Computed values

HISS gives an Al–Li defect pair (Al_Ga–Li_Ga) in GaN (spin-polarized, total moment 1 μB at charge state -1 and 0 μB at charge state -2) (remark: such values missed their lab check) a relaxation energy in charge state -1, from the equilibrium geometry of charge state -2 of 0.84 eV, a mean number of phonons emitted (Huang–Rhys factor) on relaxing in charge state -1 from the charge -2 geometry of 19, an effective phonon energy at charge -1, -1/-2 configuration coordinate of 39 meV, a relaxation energy in charge state -2, from the equilibrium geometry of charge state -1 of 0.92 eV, a mean number of phonons emitted (Huang–Rhys factor) on relaxing in charge state -2 from the charge -1 geometry of 19 and an effective phonon energy at charge -2, -1/-2 configuration coordinate of 45 meV. r2SCAN-D4//ωB97X-D3(BJ) predicts that the gas-phase dissociative ionization e⁻ + TeH(hmds) → Te(hmds) + H⁺ + 2 e⁻ (hmds: bis(trimethylsilyl)amido) (remark: not checked against measurements) has a thermochemical onset at 0 K of 16.09 eV. PBEsol on r2SCAN geometries gives a recoiling Te atom in Sb2Te3 (tetradymite structure, bonded to 6 Sb, 140-atom cell at 0 K, at r2SCAN+rVV10's lattice, kicked along [-0.35 1 -0.65 0.03], 36° from pointing at a bonded neighbour, on a line that passes 0.9 Å from the Te atom 4.2 Å ahead, one trajectory after a recoil of 10.9 eV) (remark: not checked against measurements) a trajectory's peak potential energy above that of the defect-free crystal of 7.01 eV. DD-PBE0 on HSE06 geometries gives a Be–Ga defect pair (Be_Si–Ga_Si) in 4H-SiC (4H polytype, charge 0, spin 1/2, on the hexagonal site of Si and the hexagonal site of Si, about C1 symmetry, nucleus: Si with 4 C at 1.85 to 1.91 Å, 1.87 Å from the atom with the most spin) (remark: not fully relaxed; probably depends on the cell's size) a N↑ − N↓ in the atom's Voronoi cell of 0.004 electrons. LDA gives polar orthorhombic (Pca21) Hf₀.₅Zr₀.₅O₂ with Lu on 6.25% of the cation sites and compensating vacancies on 1.56% of the O sites ((001) film, +2% biaxial strain, Hf₁₅Zr₁₅Lu₂O₆₃ SQS cell, homogeneous polarization switching via the tetragonal phase) (remark: not checked against measurements; the tetragonal structure is no minimum here, so the path may pass by others) an energy difference between the reversed and initial states at fixed dopant positions of 8.9 meV per formula unit and a half the switched polarization along c of 46.7 μC cm⁻². ωB97M-V//ωB97X-D3(BJ) predicts that the gas-phase dissociative electron attachment e⁻ + V(O)Et3 → VEt3 + O⁻ (remark: not checked against measurements) has a thermochemical onset at 0 K of 4.74 eV. HSE06 gives interstitial H near the interface of SiO2 on the polar faces of Al0.25Ga0.75N (4.8 Å into the Al0.25Ga0.75N from interface 2, the N face, (000-1), of Al0.25Ga0.75N against SiO2, bonded to 1 N at charge +1, bonded to 3 Al at charge -1) (remark: one site in one model) a M_tot (spin) for charge state +1 of 0.00 μ_B, a H–N bond length, the shortest bond of the H atom, in charge state +1 of 1.009 angstrom and an intrinsic atomic orbital (IAO) partial charge of H in charge state +1 of 0.25 e. HSE06 predicts that H on the Se site (H_Se) in Zn₄SeS₃ [P4̄3m, cubic] (ordered phase of the alloy) (remark: this method missed its lab check) has an upper limit of the stable charge-state range of 1 e and a q_min (lowest stable charge state) of -1 e. PBE0-D3(BJ)//ωB97X-D3(BJ) predicts that the gas-phase ligand exchange Ir(Me-amd)(CO)2 + SiH2Cl2 → IrCl(CO)2 + SiH2ClN(C(CH3)(NCH3))(CH3) (Me-amd: N,N'-dimethylacetamidinate) (remark: not checked against measurements; the saddle lies below the separated products) has a ΔH‡(298 K) relative to separated reactants on the singlet surface of 39.4 kJ/mol. HISS predicts that an O vacancy with added H near the interface of orthorhombic HfO2(100) on amorphous SiO2 (0.3 Å into the orthorhombic HfO2 from interface 1) (remark: one site in one model; includes a wider rearrangement of the stack; not checked against measurements) has a binding energy Eb referenced to an isolated H atom, positive for a bound state, with the defect charge unchanged at +1 of 3.80 eV, a binding energy Eb referenced to an isolated H atom, positive for a bound state, with the defect charge unchanged at -1 of 3.21 eV and a binding energy (positive if bound) relative to a free H atom (Fermi level at the CBM of orthorhombic HfO2) of 2.17 eV. HSE06 predicts that interstitial O near the interface of amorphous HfO2 on amorphous InGa3Zn2O8 (5.9 Å into the amorphous InGa3Zn2O8 from interface 1, bonded to 1 Ga + 1 O + 1 Zn at charge 0, bonded to 3 Ga at charge -2, Fermi level at the VBM of amorphous InGa3Zn2O8, against O2 molecules) (remark: one site in one model; not checked against measurements) has an E_form(q = 0) of 1.29 eV. rev-vdW-DF2 gives the H-transfer step from adsorbed CH₃C(C)NH₂ to the Pt(111) surface, CH₃C(C)NH₂* → CH₃C(C)NH* + H* a stretched N-H bond length in the TS geometry (bond breaking) of 2.44 angstrom, a magnitude of the imaginary frequency at the transition state in the rigid-slab approximation of 461 cm^-1, a transition-state net Bader charge of the adsorbate of -0.07 e and a ZPE correction to the forward barrier of -0.19 eV. HSE06 predicts that Bi on Ge's site next to interstitial H in diamond-cubic Ge [Fd-3m] (at the measured lattice, charge 0, C3v symmetry) (remark: the cell may be too small) has a length of the H–Ge bond at the defect center in a supercell of 64 lattice sites with single-k-point sampling of 1.585 angstrom. r2SCAN+rVV10 predicts that ClF₃ on 1L h-BN, free-standing (molecular adsorption, coverage 0.74 nm⁻²) (remark: not checked against measurements) has an E_ads (negative for stable adsorption) of -0.41 eV. r2SCAN+rVV10 gives a surface Ni atom (bonded to 4 Si, and to Cl of the adsorbate; 0.2 Å above the adsorbate-free surface's top heavy atom) beside intact adsorbed AlMeCl2 on bare NiSi(010), in the setting Pnma, whose b is the shortest axis (coverage 0.89 per nm²) (remark: the thin slab distorts; the surface is metastable, as it has a lower form; at best metastable, as a reacted form is lower) a shortest Ni–Si bond of 2.24 angstrom, a largest bonded Ni–Si distance of 2.37 angstrom and a length of the Ni-Cl bond to the adsorbed species of 2.38 angstrom. r2SCAN+rVV10 gives the reaction O-Si(OMe)3* + H2O → O-Si(OH)(OMe)2* + MeOH (co-reactant's ligand exchange; following O-H* + Si(OMe)4 → O-Si(OMe)3* + MeOH; the grafted Si is bonded to one O of the surface) on non-crystalline SiO₂ with 4.1 surface OH per nm² (A = 1.45 nm² per surface cell) (remark: one patch of a glass that a learned potential made) a product-state bond length of the newly formed Si–O bond of 1.63 angstrom and a product-state bond length of the newly formed H–O bond of 0.98 angstrom.